Calculated properties

compound & system & theory & remark & result \\
\hline
slab of GaN with Si3N4-covered polar faces & N atom (bonded to 2 H at 1.01 Å and 1 Si at 1.70 Å; bonded to the added H; 1.6 Å into the amorphous Si3N4 from the interface at the N face (000-1) of GaN) at interstitial H (charge +1; 1.9 Å into the amorphous Si3N4 from the interface at the N face (000-1) of GaN) in a stack & r2SCAN ΔSCF on HSE06 geometries & atoms' shifts narrowly missed their lab check; one small model of the interface & N 1s binding energy shift with respect to the same atom without the defect 0.61 eV \\
c-BN & Si on the B site complexed with C on the B site, charge 0, atom: N with 1 C at 1.53 Å, 2 B at 1.53 Å and 1 Si at 1.70 Å, 1.5 Å from the defect & r2SCAN ΔSCF & such values missed their lab check & N 1s binding energy shift with respect to the pristine bulk 0.37 eV; N 1s initial-state CLS vs. defect-free bulk 0.61 eV; final-state relaxation contribution to the N 1s BE shift from the perfect-lattice value -0.24 eV \\
2H-AlN & Y on the Al site complexed with Hf on the Al site, charge +1, atom: N with 2 Al at 1.88 Å, 1 Hf at 2.02 Å and 1 Y at 2.19 Å, 2.0 Å from the defect & r2SCAN ΔSCF & such values missed their lab check & N 1s binding energy shift with respect to the pristine bulk 0.30 eV; N 1s initial-state CLS vs. defect-free bulk 0.60 eV; final-state relaxation contribution to the N 1s BE shift from the perfect-lattice value -0.30 eV \\